Simulation summary

Q: What does r²SCAN give for TiCo4Ge6 (I-42m)?
A: The average interband contribution to Im(ε) in the 800–2500 nm range is 21.

Task: estimate the r²SCAN result for MgHf8 (I4/mmm).
Answer: electronic density of states N(EF) with SO coupling 0.78 per eV per atom and SOC-corrected cohesive energy 5.47 eV/atom

Q: What does r²SCAN give for LaIrAl (Pnma)?
A: The width of the hyperbolic region is 0.00 eV and the average interband contribution to Im(ε) in the 800–2500 nm range is 37.

Q: What does r²SCAN give for Li2LaPuO2Se2 (P4mm)?
A: The La 5d orbital occupancy per atom is 1.2, the centroid of the occupied La 5d PDOS (E_VBM = 0) is -4.39 eV, the La 4f orbital occupancy per atom is 0.2, the centroid of the occupied La 4f PDOS (E_VBM = 0) is -3.56 eV, the Pu 6d orbital occupancy per atom is 1.3 and the centroid of the occupied Pu 6d PDOS (E_VBM = 0) is -4.32 eV.

Task: estimate the HSE result for Ag4MgF6 (P4/mnc).
Answer: calculated bandgap 2.7 eV

Q: What does r2SCAN+U give for Ba2Cu2SbO6 (C2/m)?
A: The Bader volume averaged over Ba sites is 23.0 Å³, the Bader volume averaged over Cu sites is 12.3 Å³, the Bader volume averaged over Sb sites is 9.1 Å³ and the Bader volume averaged over O sites is 13.7 Å³.

Q: What does r2SCAN+rVV10 give for LiTl2AsI6 (R3)?
A: The Li-site Vzz is 0.012 ×10²¹ V/m², the asymmetry parameter of the electric field gradient at Li is 0.00, the absolute value of eQV_zz/h at the lithium nucleus is 0.012 MHz, the maximum lithium nuclear quadrupole resonance (NQR) frequency is 0.006 MHz, the As-site Vzz is -0.47 ×10²¹ V/m² and the asymmetry parameter of the electric field gradient at As is 0.00.

Task: estimate the r2SCAN with spin–orbit coupling result for Pb2TiO(AsO4)2 (P21/c).
Answer: valence-band spin splitting 0.00 meV, linear spin-splitting coefficient for holes 0.00 eV Å, SOC-induced conduction-band spin splitting 0.00 meV and conduction-band spin-splitting constant α 0.00 eV Å

Task: estimate the r2SCAN+rVV10 result for Y2SbAs (R-3m).
Answer: formation energy -1.6 eV/atom

Q: What does r²SCAN give for Nd2Cu2O2SeS (P4mm)?
A: The mh* (ab plane) is 0.80 m_e and the mh* (∥ c) is 4.6 m_e.

Q: What does HSE give for Mn3Ti(PO4)4 (Pm)?
A: The magnitude of the largest Mn magnetic moment within atomic spheres is 4.08 Bohr magnetons.

Task: estimate the r2SCAN+U result for BaLaCuRuO6 (I-4).
Answer: nearest-neighbour Ru–O distance 1.95 Å, nearest-neighbour Cu–O distance 1.99 Å, nearest-neighbour La–O distance 2.49 Å and nearest-neighbour Ba–O distance 2.73 Å

Q: What does r²SCAN give for Ca2Pd2In (C2/c)?
A: The Bader volume averaged over Ca sites is 14.8 Å³, the Bader volume averaged over Pd sites is 28.2 Å³ and the Bader volume averaged over In sites is 28.8 Å³.

Task: estimate the r²SCAN result for ScVPt6 (P4/mmm) (remark: metallic, and in good metals electrons carry most of the heat).
Answer: Pugh ratio (K/G) 2.23, longitudinal elastic wave velocity (vl) 4.69 km/s, transverse sound velocity 2.48 km/s, Debye-averaged speed of sound 2.78 km/s, θD 333 K and theoretical minimum κL 0.87 W/(m·K)

Task: estimate the r²SCAN result for Fe4Si (I4/m).
Answer: imaginary part of the interband dielectric function at 3 eV 13 and imaginary part of the interband dielectric function at 5 eV 6.6

Task: estimate the r²SCAN result for YCoGa2 (Pnma).
Answer: Ga-site Vzz 7.03 ×10²¹ V/m², asymmetry parameter of the electric field gradient at Ga 0.68, absolute value of eQV_zz/h at the gallium nucleus 29.1 MHz and maximum gallium nuclear quadrupole resonance (NQR) frequency 15.6 MHz

Q: What does r²SCAN give for Li8LuO6 (R-3)?
A: The nearest-neighbour Li–O distance is 1.87 Å and the nearest-neighbour Lu–O distance is 2.18 Å.

Q: What does HSE give for CuCoF5 (C2/c)?
A: The calculated lowest direct bandgap is 3.79 eV.

Q: What does r²SCAN give for La3NiAl4 (Pmmn)?
A: The nearest-neighbour Ni–Al distance is 2.55 Å and the nearest-neighbour La–Ni distance is 2.69 Å.

Q: What does r²SCAN give for Na2CaLuF8 (I-4m2)?
A: The nearest-neighbour Lu–F distance is 2.21 Å, the nearest-neighbour Ca–F distance is 2.34 Å and the nearest-neighbour Na–F distance is 2.37 Å.

Task: estimate the r²SCAN result for ScZr12In3 (P4/mmm).
Answer: imaginary part of the interband dielectric function at 3 eV 14 and imaginary part of the interband dielectric function at 5 eV 6.7

Task: estimate the r²SCAN result for V3WFe2 (Cmmm).
Answer: absolute local spin moment on V including SOC 1.08 Bohr magnetons, absolute local spin moment on W including SOC 0.39 Bohr magnetons and total spin moment (SOC included) 1.19 μB per formula unit

Task: estimate the r²SCAN result for NaY3SiS7 (P63).
Answer: bulk elastic modulus 68 GPa

Q: What does r²SCAN give for SrCaAu (I4mm)?
A: The imaginary part of the interband dielectric function at 0.5 eV is 30, the imaginary part of the interband dielectric function at 0.75 eV is 17, the imaginary part of the interband dielectric function at 1 eV is 15, the imaginary part of the interband dielectric function at 1.25 eV is 17, the imaginary part of the interband dielectric function at 1.5 eV is 16 and the imaginary part of the interband dielectric function at 2 eV is 6.7.